We ran PBEsol ΔSCF on r2SCAN+rVV10 geometries on a Si atom (bonded to 2 H and 2 N) of intact adsorbed SiH2(NEt2)2 on dehydrated amorphous SiO2 with strained, exposed Si sites and 1.4 free OH/nm² (coverage 0.69 × 10¹⁴ cm⁻²) (remark: not checked against measurements; one small patch, and a learned potential made the glass; the surface is metastable, as it has a lower form; at best metastable, as a reacted form is lower) and found that its core-level Si 2p3/2 binding-energy shift (relative to Si bonded to 2 H and 2 N in gaseous SiH2(NEt2)2) is 1.30 eV. We ran HSE06 ΔSCF on r2SCAN+rVV10 geometries on a Si atom (in C2H8NSi; bonded to 2 H and N, and to F of the surface) of reacted SiH3(NMe2) (split into C2H8FNSi (with F from the slab, with no bond to the surface) and H (on Si)) on Si(100)-(2×1):F with F–Si–Si–F dimers (coverage 0.85 × 10¹⁴ cm⁻²) (remark: not checked against measurements; other products may be lower) and found that its core-level Si 2p3/2 binding-energy shift (relative to Si bonded to 3 H and N in gaseous SiH3(NMe2)) is 0.70 eV. When a Si atom (bonded to 3 C and Cl) of intact adsorbed SiMe3Cl on clean anatase TiO2(101) (coverage 0.86 × 10¹⁴ cm⁻²) is calculated with r2SCAN ΔSCF on r2SCAN+rVV10 geometries (remark: not checked against measurements; at best metastable, as a reacted form is lower), the core-level Si 2p3/2 binding-energy shift (relative to Si bonded to 3 C and Cl in gaseous SiMe3Cl) is -0.11 eV, the initial-state part of the Si 2p3/2 shift (relative to Si bonded to 3 C and Cl in gaseous SiMe3Cl) is 0.94 eV and the final-state (screening) part of the Si 2p3/2 shift (relative to Si bonded to 3 C and Cl in gaseous SiMe3Cl) is -1.05 eV.